Simulation summary

Compound, Case, Method, Remark, "Transition-state destabilization relative to the clean surface, both energies referenced to the gas (positive = less stable) [eV]"
dissociation of adsorbed Cp2MoH2 into adsorbed CpMoH2 and Cp on the Mo(110) surface bearing 11.4 O per square nanometre, in-plane cell area 1.75 nm², r2SCAN+rVV10//rev-vdW-DF2, "the same calculation in rev-vdW-DF2 missed its lab check on clean surfaces' barriers; the layer has a lower arrangement that the search missed; the barrier may be far too high, as the path may not begin at the reactant's lowest pose; the saddle has no imaginary mode on a rigid slab; the layer rearranges into a higher form than its reference, and a lower one may exist; the clean surface was searched harder than the layer", 2.87
reaction Ru(C6H6)(tmm)* → Ru(CH2C(CH)CH2)(C6H6)* + H* on Ru(0001) precovered with 7.5 NH per nm², "1.59 nm² cell, tmm: trimethylenemethane", RPBE//rev-vdW-DF2, the layer has a lower arrangement that the search missed, 1.31
elementary step N₂O* ⟶ N₂* + O* on an Ir(111) surface precovered with hexafluoroacetylacetonate at 1.9 nm⁻², "1.61 nm² cell, hfac: hexafluoroacetylacetonate", r2SCAN+rVV10//rev-vdW-DF2, the same calculation in rev-vdW-DF2 missed its lab check on clean surfaces' barriers; the clean surface's cell may differ in width, 0.13
dissociation of adsorbed Si₂H₆ into SiH₃SiH₂* and H* on Si-terminated TaSi₂(101̄2) bearing 7.9 CH₃ per nm², in-plane cell area 1.53 nm², optB88-vdW//rev-vdW-DF2, "the same calculation in rev-vdW-DF2 missed its lab check on clean surfaces' barriers; the layer has a lower arrangement that the search missed; the layer rearranges into a higher form than its reference, and a lower one may exist; the barrier may be too low, as DFT didn't follow the whole path; it binds differently on the clean surface; the clean surface's value is doubtful", 1.08